{"formula": "USb2O6", "sg": "No. 12", "case": "atomically thin sheet, 2L", "xc": "r2SCAN+D3(BJ)", "cleaving energy [J m⁻²]": 0.57}
{"formula": "Ga2Au3Ba", "sg": "No. 191", "xc": "DFT-PBEsol", "electronic DOS in a window of about ±0.4 eV centered on the Fermi energy [states/eV per atom]": 0.432}
{"formula": "RuAsO4", "sg": "I41md", "case": "neutral As vacancy, 24-atom cell", "xc": "DFT-HSE06", "remark": "doubtful: the run may have ended in a false, metastable or unconverged electronic or spin state", "electronic DOS in a window of about ±0.4 eV centered on the Fermi energy [states/eV per atom]": 0.186}
{"formula": "AuNi2PtSc4 (10-10)", "sg": "No. 166", "case": "5.3 Å thick layer", "xc": "HSE03", "calculated band-gap energy [eV]": 0.00}